Computed values

compound, space group, case, method, remark, static dielectric constant, expt.
KICl2, P63/mmc, -, r2SCAN+D3(BJ)-ATM, -, 5.2, -
Hf2N2Se, Immm, -, DFT (LDA), -, 26.3, -
monoclinic PtCl3I, C2/m, -, r2SCAN+D3(BJ), doubtful, 10.0, -
tetragonal Y2SiMoO8, I-4, +2.4% biaxial strain in the (001) plane, DFT-PBEsol, -, 17.3, -
rhombohedral NaAgF6, R-3, +2% uniaxial strain along [1-100], DFT (r2SCAN), -, 4.1, -
LiNbO3-type ZnSnO3, R3c, "+4.5% uniaxial strain along [1-100], other dimensions held", DFT-PBEsol, doubtful, 20.4, -
tetragonal ordered Al2Sn0.5Si0.5Te, I-4, -, DFT (r2SCAN), doubtful, 12.8, -
tetragonal Cu2ScAlSe4, I-42m, "+1.5% biaxial strain in the (001) plane, other dimensions held", DFT-PBEsol, doubtful, 11.3, -
monoclinic ordered BeCdZn0.5Hg0.5S3, Cm, +0.75% shear strain between [100] and [010], DFT-PBEsol, doubtful, 10.8, -
Zn2SiO4-V, Imma, -, DFT (r2SCAN), -, 11.7, "Zn2SiO4 (willemite, R-3): static permittivity 6.6 (ceramic, millimetre-wave frequency)"
hexagonal LiSrAs, P-6m2, on the lattice of LiBaAs, DFT-PBEsol, doubtful, 33.0, -
trigonal ordered BeCd0.5Zn0.5Te2, P3m1, -, DFT-PBEsol, -, 9.9, -
tetragonal CdSiN2, I-42d, -, DFT (r2SCAN), -, 11.0, -
orthorhombic ordered Sc2Se2.5S0.5, Fdd2, -, DFT (r2SCAN), doubtful, 21.2, -
rhombohedral RaSrO2, R-3m, -, DFT-PBEsol, -, 39.4, -
rhombohedral BaB2GeO6, R-3, +1.5% uniaxial strain along [0001], DFT-PBEsol, -, 10.6, -